Calculated properties

Task: estimate the r2SCAN+rVV10 result for InCrSe3 [P-3m1].
Answer: mass density 5.47 g cm⁻³ and cohesive energy of the solid 3.59 eV per atom

Task: estimate the GGA-PBE result for Zr2TiW3 [#63].
Answer: shear modulus μ 55 GPa and Young's modulus (Y) 149 GPa